Simulation summary

1. LaO3Y in P3m1, No. 156, (11-20) slab, slab thickness = 7.6 Å: vdW-DF-cx (remark: doubtful: it includes the strain energy of another functional's geometry) surface energy 1.30 J/m²
2. GaAlNAs in P3m1, (11-20) surface, 3.6 Å film: PBE electron affinity 3.15 eV
3. Bi3SbSe3Te3 in Pm: PBE+D3 (remark: doubtful: it includes the strain energy of another functional's geometry) formation energy -0.26 eV per atom
4. Ge2N4Sn in R3m, No. 160, aluminum-for-germanium substitution (4-fold site), 1/8 substitution: PBEsol lattice constant a 6.012 Å, lattice constant c 14.85 Å, mean distance from the doped site to its 4 nearest neighbours 1.967 Å, change in volume per atom 0.022 %
5. ordered In0.5Ga0.5Te0.5Se0.5, atomically thin sheet: HSE06 computed band gap 1.92 eV
6. GaP, (11-20) film, about 8 Å thick: PBEsol ionization potential 5.59 eV
7. BaLa2HfO6, (001) film, about 9 Å thick (on the ordered crystal's own axes), with Bi for the outermost La: PBEsol ionization potential 5.28 eV
8. alpha-LiAlO2 in R-3m, neutral H interstitial, 28-atom cell: PBEsol largest shift of a host atom 0.134 Å